Computed values

* Ca2TiVN4 (P21/m), double counting: following, bands: pbesol, kelvin: 600: PBEsol+DMFT at 600 K relative DMFT spectral weight of the magnetic ions at the poorer gap edge (taken as 0 for no gap or a gap set by a wide band) 0.00 %
* Lu2VMnC3 (Cm), double counting: fixed, bands: r2scan, kelvin: 600: r2SCAN+DMFT at 600 K with a fixed double counting relative DMFT spectral weight of the magnetic ions at the poorer gap edge (taken as 0 for no gap or a gap set by a wide band) 0.00 %
* Fe3Co2 (R-3m), double counting: fixed, kelvin: 600: r2SCAN+DMFT at 600 K with a fixed double counting relative DMFT spectral weight of the magnetic ions at the poorer gap edge (taken as 0 for no gap or a gap set by a wide band) 0.00 %
* Ti3Nb2Fe3Ru2Sb5 (Imm2), double counting: fixed, bands: r2scan, kelvin: 600: r2SCAN+DMFT at 600 K with a fixed double counting relative DMFT spectral weight of the magnetic ions at the poorer gap edge (taken as 0 for no gap or a gap set by a wide band) 0.00 %